Calculated properties

4H-SiC [P63mc], interstitial Ta, 4H polytype, charge +2, spin 1/2, about Cs symmetry, nucleus: Si with 3 C at 1.76 to 1.92 Å and 1 Ta at 2.26 Å, 2.26 Å from the atom with the most spin | HSE06 hybrid DFT (remark: the isotropic part lacks core polarization) | weakest principal silicon-29 hyperfine coupling 7.30 MHz | intermediate-magnitude principal value of the ²⁹Si hyperfine tensor 8.11 MHz | ²⁹Si HF tensor principal value Aii (largest in magnitude) 15.8 MHz
rhombohedral Bi2Te3, nitrogen interstitial defect (N_{i}) | DD-RSH-CAM (remark: a lower state may be missing; spin-orbit coupling matters here, and is left out; this method missed its lab check) | acceptor level (0/1−) above Ev 0.01 eV | acceptor level (0/1−) below Ec 0.68 eV
the aqueous cleavage of the In-P bond of In(OH)2(H2O)-PH2 (a cluster model of InP) by HF, 1 further explicit water, etchant at 1 mol/L, an alternative to the lowest path found, a path on which the metal first binds the new group | ωB97M-V/C-PCM//B3LYP-D4 (remark: this method missed its lab check; the metal has fewer neighbors than in many solids, so may react far more easily than its film; the metal may hold too few waters; ωB97M-V's barriers on metals are below measured ones) | largest free energy barrier at 25 °C measured from the reactants or any preceding minimum 96.4 kJ/mol
nickel silicide (NiSi) [Pnma, No. 62], rhodium diffusing by the vacancy mechanism, Rh_Si + V_Si start, lowest-energy pair with Rh on the Ni site, axes b < a < c | optB86b-vdW on r2SCAN geometries (remark: not checked against measurements; may not be converged with the cell's size; the host rearranges differently round the pair and the lone vacancy) | impurity–vacancy binding energy (positive if attractive) 0.54 eV